First-principles data

Formula; Symmetry; Method; Remark; Formation energy per atom [eV/atom]
CuGa₂Te₄; No. 111; GGA-PBEsol; -; -0.19
Nb6WFe; Amm2; HSE; doubtful: it includes the strain energy of another functional's geometry; 0.16
Sc₃Cd₂In; No. 123; HSE; doubtful: it includes the strain energy of another functional's geometry; -0.38
Ca₃Ag₂Sn; No. 123; LDA; -; -0.48
CoFeAl; No. 107; GGA-PBEsol; -; -0.29
Ag₃GaTe₄; No. 121; WC; doubtful: it includes the strain energy of another functional's geometry; -0.05
Mn₃Co₄; No. 107; PET-OMat-S (machine-learned potential); -; 0.04
Rh₄Ni; No. 166; r²SCAN; -; 0.03